When a (11-20) slab of rhombohedral Sc3HfPd4 in R-3m (6.9 Å thick film) is calculated with hybrid DFT (HSE06), the calculated band gap is 0.0 eV. When monoclinic TiRuO3 in P21/m is calculated with SOGGA, the calculated band gap is 0.5 eV.